Formula	Symmetry	Case	Functional	Remark	Result
MgCa<sub>5</sub>S<sub>6</sub>	C2/m	-	DFT (PBEsol)	-	transverse speed of sound in a polycrystal 3.964 km/s; elastic Debye temperature 469.7 K
NbSiC2	R3m	-	r2SCAN+SOC	-	volume 12.3 Å³ per atom
MgHg3S2Te2	Amm2	on the lattice of CdHg3S2Te2	DFT (PBEsol)	without LO-TO splitting	top optical phonon 294 cm⁻¹
CdI2-type nickel(IV) oxide	-	under +1.2% shear between [1-100] and [0001]	MACE-MPA-0+D3(BJ) (machine-learned potential)	doubtful: it relaxed to a cell whose proportions differ from the given one's by over 8%	lowest optical phonon at the zone centre (negative if imaginary) 435.5 cm⁻¹